First-principles data

We ran r²SCAN+SOC on Y1 Zn2 Zr1(110) surface (space group P4/mmm, No. 123) (7.2 Å film) and found that its density of states within about 0.2 eV of the Fermi level is 1.059 states/eV per atom.
When Ba2 Br2 C1 P2 (space group C2/m, No. 12) is calculated with vdW-DF3-opt2, the volume is 32.6 Å³/atom.
When As6 Co1 Pd1(110) surface (space group C2/m, No. 12) (8.9 Å film) is calculated with SG4 (remark: doubtful: it includes the strain energy of another functional's geometry), the surface energy is 1.02 J/m2.
We ran DFT-PBEsol on a Li-for-Al substitution (LiAl) in beta-AgAlO2 (1 in 8) (remark: doubtful: the moment doesn't fit the electron count, so bands are partly filled on this k-mesh) and found that its net spin moment of the cell is 1.839 μB and its largest spin moment on one atom is 0.220 μB.